Computed values

Calculations on rhombohedral TaHfC2 (space group R-3m) with DFT (r2SCAN) yield a density of 13.58 g/cm³, a cohesive energy of 8.32 eV/atom and a states at Fermi level of 0.27 per eV per atom. Experiment gives Ta0.5Hf0.5C (alloy, rock salt, Fm-3m) a density of 13.6 g/cm³ (X-ray diffraction). Calculations on monoclinic LaLuB2O6 (space group P21/m) with DFT-PBE yield a net moment of 0.0 μB/atom. Calculations on rhombohedral Tc2BiNaO6 (space group R32) with hybrid DFT (HSE06) yield a theoretical band gap of 2.2 eV. With r²SCAN+U, we obtain for monoclinic MnCuNa2O4 (space group C2/m) (remark: the magnetic order is undecided) a largest atomic moment of 2.69 μB, a magnetisation of 0.29 T and a lead of parallel spins over the best other order of -46 meV per magnetic atom.